When the F–Zn complex (F_O–Zn_Al) in α-aluminium oxide (R-3c, rhombohedral) (charge +1, spin 1/2, about C1 symmetry, nucleus: Zn with 4 O at 1.88 to 2.17 Å, part of the defect, 2.4 Å from the atom with the most spin) is calculated with DD-PBE0 on HSE06 geometries (remark: the isotropic part lacks core polarization), the isotropic hyperfine coupling constant of ⁶⁷Zn is -19.8 MHz and the b(⁶⁷Zn) (hyperfine convention A∥ = a + 2b) is -2.44 MHz.
We ran r2SCAN on HSE06 geometries on the Ag–Sn complex (Ag_Zn–Sn_Zn) in zincite (zinc(II) oxide) (charge +2, spin 1/2, about C1 symmetry, nucleus: Zn with 4 O at 1.94 to 2.00 Å, 3.05 Å from the atom with the most spin) (remark: the isotropic part lacks core polarization) and found that its isotropic hyperfine coupling constant of ⁶⁷Zn is -10.5 MHz and its b(⁶⁷Zn) (hyperfine convention A∥ = a + 2b) is -1.90 MHz.